Simulation summary

DFT-HSE06 predicts that LiLuTeS in P3m1, #156 (temperature: 300) has a BTE-predicted c-direction phonon thermal conductivity κph at 300 K in HSE06 of 3.52 W/(m·K).
HSE06+D3 predicts that lithium indium telluride in I-42d, #122 (temperature: 300) has a BTE-predicted c-direction phonon thermal conductivity κph at 300 K in HSE06 of 4.50 W/(m·K).
DFT-HSE06 gives yttrium platinum antimonide in F-43m, #216 (temperature: 300) a BTE-predicted c-direction phonon thermal conductivity κph at 300 K in HSE06 of 5.11 W/(m·K).
DFT-HSE06 predicts that delafossite CuRhO2 in R-3m (temperature: 300) has a BTE-predicted c-direction phonon thermal conductivity κph at 300 K in HSE06 of 99.69 W/(m·K).
DFT-HSE06 predicts that BaZn2O3 in Cmc21, #36 (temperature: 300) has a BTE-predicted c-direction phonon thermal conductivity κph at 300 K in HSE06 of 3.93 W/(m·K).
DFT-HSE06 gives wurtzite GaN in P63mc (temperature: 300) a BTE-predicted c-direction phonon thermal conductivity κph at 300 K in HSE06 of 231.75 W/(m·K). Measurements on it find a thermal conductivity of 225 W/(m K) (wurtzite, along c, low defect density, natural isotopes).
DFT-HSE06 predicts that Li2CuSb in F-43m (temperature: 300) has a BTE-predicted c-direction phonon thermal conductivity κph at 300 K in HSE06 of 3.56 W/(m·K).
DFT-HSE06 gives CuCdAlTe3 in Cc (temperature: 300) a BTE-predicted c-direction phonon thermal conductivity κph at 300 K in HSE06 of 4.33 W/(m·K).